Calculated properties

DFT (r2SCAN) gives the (001) facet of Cu₂CdGeO₄ (space group C2/c) an ionization potential of 4.86 eV.
r2SCAN+rVV10 predicts that the (0001) facet of GeMo₂Te₄Cl₂ (space group P-3m1) has an ionization potential of 5.16 eV.
DFT (r2SCAN) predicts that the (01-12) surface of NaY2F7 (space group R-3m) has an ionization potential of 9.05 eV.
r2SCAN+rVV10 gives the (010) surface of In4Se3 (space group Pnnm) an ionization potential of 5.13 eV.